DFT results

DFT (LDA) run on cubic Hf₃Ge in Pm3̄n, lattice fixed to that of Nb₃Ge finished: density of electronic states g(E) within roughly 0.2 eV on either side of the Fermi level = 1.049 states/eV per atom
DFT-PBEsol run on tetragonal Y₂PCl₃ in P4/mmm, +2% strain applied along the [110] axis finished: density of electronic states g(E) within roughly 0.2 eV on either side of the Fermi level = 0.263 states/eV per atom, strain-induced change in total energy = 2.799 meV/atom, σ_uniaxial (tensile > 0) = 1.747 GPa
DFT-PBEsol run on Ti in Fm-3m finished: density of electronic states g(E) within roughly 0.2 eV on either side of the Fermi level = 1.662 states/eV per atom, average electron speed at the Fermi level = 3.534 10⁵ m/s, G_VRH = 36.85 GPa, Hill-averaged Young's modulus = 99.83 GPa, elastic stiffness c11 = 138.9 GPa, elastic stiffness c12 = 102.2 GPa; vs experimental value: Ti (P63/mmc): shear modulus 42 GPa (293 K); Ti (hcp): Young's modulus 116 GPa (average)
DFT-PBEsol run on orthorhombic Ti₃Hf₂N₅ in Immm, biaxial ε_∥ = +1.6%, (001) plane finished: density of electronic states g(E) within roughly 0.2 eV on either side of the Fermi level = 0.390 states/eV per atom, strain-induced change in total energy = 8.934 meV/atom, mean in-plane stress (negative in compression) = 8.521 GPa
WC run on orthorhombic TiTaSi₂ in Cmmm finished: density of electronic states g(E) within roughly 0.2 eV on either side of the Fermi level = 0.505 states/eV per atom
r²SCAN+rVV10 run on Hf4CN3 in Pm-3m finished: density of electronic states g(E) within roughly 0.2 eV on either side of the Fermi level = 0.257 states/eV per atom
DFT-PBEsol run on AuAg2In2 in Aea2, at 4 GPa (remark: doubtful) finished: density of electronic states g(E) within roughly 0.2 eV on either side of the Fermi level = 0.371 states/eV per atom
DFT-PBE run on IrNiCu4Ga4 in P4mm, -0.75% uniaxial strain along [001] finished: density of electronic states g(E) within roughly 0.2 eV on either side of the Fermi level = 0.431 states/eV per atom
DFT-PBE run on V2AlC MAX phase in P63/mmc, +2% uniaxial strain along [0001] finished: density of electronic states g(E) within roughly 0.2 eV on either side of the Fermi level = 0.566 states/eV per atom
DFT-PBEsol run on RbMnTe2 in I-4m2, +3% biaxial strain in the (001) plane finished: density of electronic states g(E) within roughly 0.2 eV on either side of the Fermi level = 0.443 states/eV per atom, average electron speed at the Fermi level = 3.731 10⁵ m/s, spin polarization near the Fermi level = 99.78 %, maximum atom-resolved spin moment = 3.736 μB, mean in-plane stress (negative in compression) = 0.322 GPa
DFT-PBEsol run on orthorhombic CdAg₅Ge₂ in Pmm2 finished: density of electronic states g(E) within roughly 0.2 eV on either side of the Fermi level = 0.274 states/eV per atom
rSCAN run on tetragonal TiNbSr₂O₆ in P4/mmm finished: density of electronic states g(E) within roughly 0.2 eV on either side of the Fermi level = 0.204 states/eV per atom
DFT (LDA) run on tetragonal AuLi₂ in I4/mcm finished: density of electronic states g(E) within roughly 0.2 eV on either side of the Fermi level = 0.301 states/eV per atom
DFT-PBE run on tetragonal InCuO₂ in P4mm, under 2 GPa finished: density of electronic states g(E) within roughly 0.2 eV on either side of the Fermi level = 0.336 states/eV per atom, average electron speed at the Fermi level = 5.189 10⁵ m/s
DFT-PBEsol run on orthorhombic CuAgCd in Imma, biaxial ε_∥ = -1%, (010) plane finished: density of electronic states g(E) within roughly 0.2 eV on either side of the Fermi level = 0.338 states/eV per atom, strain-induced change in total energy = 1.175 meV/atom, mean in-plane stress (negative in compression) = -1.303 GPa
DFT-PBE run on WSiC2 in P3m1, +4.5% shear strain between [1-100] and [0001] finished: density of electronic states g(E) within roughly 0.2 eV on either side of the Fermi level = 0.321 states/eV per atom